gaseous dmap⁺, singlet, rearranged, cation of: 1-dimethylamino-2-propoxyl radical / ωB97X-D3(BJ) / minimum C-O distance 1.212 Å / minimum C-N distance 1.492 Å